DFT results

* amorphous Al$_2$O$_3$ sandwiched between W(110) electrodes with 6.2 additional O atoms/nm², mean line of the regular W atoms inside the electrode in a stack: PBEsol on r²SCAN geometries (remark: one small model of the interface; the stack has a lower, rebuilt form) RMS deviation of per-atom initial-state W 4f shifts from their mean 0.02 eV